- ScPdAs (Pnma, #62): DFT-r2SCAN density 7.335 g/cm³, mean distance to the nearest neighbour 2.598 Å, lattice constant a 6.731 Å, lattice constant b 3.937 Å, lattice constant c 7.732 Å, mean distance from the Sc site to its 11 nearest neighbours 2.954 Å
- NaFeSe2 (I-4m2): DFT-PBEsol (remark: not the ground state) density 4.788 g/cm³, mean distance to the nearest neighbour 2.474 Å, lattice constant a 3.810 Å, lattice constant c 11.31 Å, mean distance from the Fe site to its 4 nearest neighbours 2.248 Å